First-principles data

* zinc-blende BeSe, Be-site vanadium: r2SCAN with HSE06 band edges (+1/0) charge transition level above the VBM 1.70 eV, donor ionization energy (+1/0) 1.79 eV, acceptor ionization energy (0/−1) 3.42 eV, (0/−1) charge transition level below the CBM 0.07 eV
* chalcopyrite MgGeP<sub>2</sub>, Ge on the P site (Ge<sub>P</sub>): r2SCAN with HSE06 band edges zero-phonon line energy E<sub>ZPL</sub> for capture of an electron by the defect with charge 0 1.07 eV, relaxation energy for electron capture in charge state 0 0.25 eV, mean phonon energy ħω for electron capture at q = 0 31 meV, S (Huang–Rhys, lower bound) for e⁻ capture at q = 0 7.9, classical activation energy for non-radiative electron capture by a centre of charge 0 0.68 eV, peak emission energy E<sub>em</sub> for electron capture at charge 0 (if radiative) 0.82 eV
* Au<sub>3</sub>SbS<sub>3</sub> in R3c, H interstitial (H<sub>i</sub>): DFT-HSE06 (+1/0) charge transition level above the VBM 1.47 eV, donor ionization energy (+1/0) 0.53 eV, acceptor ionization energy (0/−1) 1.75 eV, (0/−1) charge transition level below the CBM 0.26 eV
* Y<sub>2</sub>OS<sub>2</sub> in P2<sub>1</sub>/c, Y-site Cr (Cr<sub>Y</sub>), reduced coordinates (0.36, 0.55, 0.25), position 4e: r2SCAN with HSE06 band edges (remark: further charges may be stable) (+3/+2) charge transition level above the VBM 0.17 eV, (+3/+2) charge transition level below the CBM 3.41 eV, (+2/0) charge transition level above the VBM 0.71 eV, (+2/0) charge transition level below the CBM 2.87 eV, acceptor ionization energy (0/−1) 1.64 eV, (0/−1) charge transition level below the CBM 1.94 eV
* Mg6Bi2PN in Fm-3m, (110) surface, ending in 2 Mg over Mg2Bi2PN, from the bulk band edges: DFT-HSE06 electron affinity (EA) 3.00 eV
* orthorhombic SiAs<sub>2</sub>, As-site C (C<sub>As</sub>), site multiplicity 4, Wyckoff letter h, frac. coords 0.05 0.89 0.5: r2SCAN+rVV10 with HSE06 band edges zero-phonon line energy E<sub>ZPL</sub> for capture of an electron by the defect with charge 0 1.19 eV, relaxation energy for electron capture in charge state 0 0.20 eV, mean phonon energy ħω for electron capture at q = 0 46 meV, S (Huang–Rhys, lower bound) for e⁻ capture at q = 0 4.3, classical activation energy for non-radiative electron capture by a centre of charge 0 1.23 eV, peak emission energy E<sub>em</sub> for electron capture at charge 0 (if radiative) 0.99 eV
* α-Sr<sub>2</sub>GeN<sub>2</sub>(001), terminated by Sr<sub>2</sub>GeN<sub>2</sub> over Sr<sub>2</sub>GeN<sub>2</sub>: DFT-r2SCAN surface formation energy 0.52 J m-2
* bixbyite In<sub>2</sub>O<sub>3</sub>, Hf-vacancy pair (Hf<sub>In</sub>–V<sub>In</sub>): DFT-HSE06 (remark: the host may rearrange around Hf_In–v_In(+1)) (+1/−2) charge transition level above the VBM 1.76 eV, (+1/−2) charge transition level below the CBM 0.84 eV
* LaSb<sub>5</sub>O<sub>12</sub> in R-3m, O-site vacancy (V<sub>O</sub>), 18h site at (0.13, 0.87, 0.72), under the most favorable growth conditions for the defect: r2SCAN with HSE06 band edges (remark: further charges may be stable) formation energy E<sub>f</sub> of the defect with charge +2 for a Fermi level at the top of the valence band -2.33 eV, formation energy E<sub>f</sub> of the defect with charge +1 for a Fermi level at the top of the valence band -0.14 eV, formation energy E<sub>f</sub> of the defect with charge 0 for a Fermi level at the top of the valence band 1.41 eV, formation energy E<sub>f</sub> of the defect with charge -1 for a Fermi level at the top of the valence band 5.29 eV, formation energy E<sub>f</sub> of the defect with charge -2 for a Fermi level at the top of the valence band 9.75 eV
* Fe8Al2Si in C2/m, (112) surface, ending in Fe8Al2Si over Fe8Al2Si: DFT-r2SCAN mean in-plane tensile surface stress 1.9 N/m
* Cu<sub>2</sub>ZnSiSe<sub>2</sub>S<sub>2</sub>(001) in C2, terminated by half a plane of Zn over Se: DFT-r2SCAN mean E<sub>surf</sub> 0.53 J m-2, average of the principal surface stresses (mean of both faces, tension positive) 0.0 N/m
* In<sub>2</sub>MoO<sub>4</sub>(TeO<sub>3</sub>)<sub>2</sub> in P2<sub>1</sub>/c, H interstitial (H<sub>i</sub>): r2SCAN+rVV10 with HSE06 band edges N<sub>unpaired</sub> (q = +1) 0.00, N<sub>unpaired</sub> (q = 0) 1, N<sub>unpaired</sub> (q = -1) 0.00
* polar orthorhombic HfO<sub>2</sub> in Pca2<sub>1</sub>, Al<sub>i</sub> diffusion, singly positive: DFT-r2SCAN E<sub>m</sub> along [0 0 1] 2.13 eV
* Al<sub>2</sub>CS in P-4m2, S self-interstitial (S<sub>i</sub>): r2SCAN with HSE06 band edges (remark: further charges may be stable) N<sub>unpaired</sub> (q = +1) 1
* BiAl2Se4 in P4/nnc, I atom occupying a Se lattice site: DD-RSH-CAM (+1/−1) charge transition level above the VBM 2.54 eV, (+1/−1) charge transition level below the CBM 0.76 eV
* MgCdGe<sub>2</sub>As<sub>4</sub> in I-4: r2SCAN+rVV10 average volume per atom 24.6 A^3/atom